Calculated properties

According to BEEF-vdW on rev-vdW-DF2 geometries, an ordered monolayer of the carboxylic acid C19H38O2 (R-COOH → RCOO* + H*, R = octadecyl, H* on a surface anion) on bare GeO2(110) in the rutile structure (4.2 molecules/nm², 3 per cell) (remark: this kind of calculation missed its lab check; sensitive to the slab's thickness; such changes were mostly too negative) has a work function shift relative to the uncoated surface, from the vacuum potential step in the absence of band bending of -1.64 eV.